Computed values

Ba3GaTiN4 in P1 by r²SCAN -> ρ 5.57 g/cm^3, energy relative to competing phases 11 meV/atom, cohesion energy 4.71 eV per atom
Ni3PdSb3 in P-3m1 by r2SCAN+rVV10 -> ρ 9.20 g/cm^3, cohesion energy 4.15 eV per atom, Fermi-level density of states 0.46 per eV per atom
LaMg2GaO5 in Cmcm by r²SCAN -> ρ 5.39 g/cm^3, energy relative to competing phases 146 meV/atom, cohesion energy 5.53 eV per atom
MnFe in R-3m by r²SCAN -> ρ 6.97 g/cm^3, energy relative to competing phases 141 meV/atom, cohesion energy 3.81 eV per atom, Fermi-level density of states 0.64 per eV per atom
AlWO5 in P-421m by r2SCAN+rVV10 -> ρ 6.16 g/cm^3, energy relative to competing phases 49 meV/atom, cohesion energy 6.26 eV per atom
RhAu3Sb2 in P1 by r2SCAN+rVV10 -> ρ 13.10 g/cm^3, energy relative to competing phases 55 meV/atom, cohesion energy 4.01 eV per atom, Fermi-level density of states 0.20 per eV per atom
AgBi2TaS6 in P21 by r2SCAN+rVV10 -> ρ 6.37 g/cm^3, cohesion energy 4.10 eV per atom
Sr3Y2Sb4 in Pmc21 by r²SCAN -> ρ 4.95 g/cm^3, energy relative to competing phases 38 meV/atom, cohesion energy 3.93 eV per atom, Fermi-level density of states 0.06 per eV per atom
Li2Al2VO5 in R3m by r2SCAN+U -> ρ 3.88 g/cm^3, energy relative to competing phases 91 meV/atom
Zr5FeAu2 in P4mm by r²SCAN -> ρ 9.41 g/cm^3, energy relative to competing phases 56 meV/atom, cohesion energy 5.32 eV per atom, Fermi-level density of states 0.54 per eV per atom
Ag3RhHfO5 in Cc by r²SCAN -> ρ 8.17 g/cm^3, energy relative to competing phases 50 meV/atom, cohesion energy 4.89 eV per atom
Cr2InSi in P-1 by r²SCAN -> ρ 6.37 g/cm^3, energy relative to competing phases 50 meV/atom, cohesion energy 3.61 eV per atom, Fermi-level density of states 0.45 per eV per atom
D03 FeCo3 by r²SCAN -> ρ 8.64 g/cm^3, cohesion energy 4.79 eV per atom, Fermi-level density of states 0.891 per eV per atom
Ta2Mn3Ge in P63/mmc by r²SCAN -> ρ 11.90 g/cm^3, energy relative to competing phases -11 meV/atom, cohesion energy 5.14 eV per atom, Fermi-level density of states 0.75 per eV per atom
RhVS4 in P21/c by r2SCAN+rVV10 -> ρ 4.65 g/cm^3, energy relative to competing phases 85 meV/atom, cohesion energy 4.60 eV per atom, Fermi-level density of states 0.24 per eV per atom
InGaO in P21/c by r²SCAN -> ρ 5.78 g/cm^3, cohesion energy 3.87 eV per atom, Fermi-level density of states 0.08 per eV per atom
Cu3NiAl4Se8 in P-4 by r²SCAN -> ρ 4.76 g/cm^3, energy relative to competing phases 34 meV/atom, cohesion energy 3.90 eV per atom
NbCuSiSb in Cmcm by r2SCAN+rVV10 -> ρ 7.68 g/cm^3, energy relative to competing phases 194 meV/atom, cohesion energy 4.84 eV per atom, Fermi-level density of states 0.30 per eV per atom
CaSn3Ta2O12 in P2/c by r2SCAN+rVV10 -> ρ 7.25 g/cm^3, cohesion energy 6.15 eV per atom
CsLaAu4 in P4/nbm by r²SCAN -> ρ 10.31 g/cm^3, cohesion energy 3.46 eV per atom, Fermi-level density of states 0.572 per eV per atom
Mn5Ir2Ga in P-4m2 by r²SCAN -> ρ 10.80 g/cm^3, energy relative to competing phases 0 meV/atom, cohesion energy 4.57 eV per atom, Fermi-level density of states 0.29 per eV per atom
SrCrSnAs2 in R-3m by r2SCAN+rVV10 -> ρ 5.38 g/cm^3, energy relative to competing phases 51 meV/atom, cohesion energy 3.71 eV per atom, Fermi-level density of states 0.17 per eV per atom
Ca3LaAlAs4 in Cc by r²SCAN -> ρ 4.11 g/cm^3, energy relative to competing phases 42 meV/atom, cohesion energy 4.16 eV per atom
Ag3ScZrTe5 in P-1 by r2SCAN+rVV10 -> ρ 6.82 g/cm^3, energy relative to competing phases 22 meV/atom, cohesion energy 3.91 eV per atom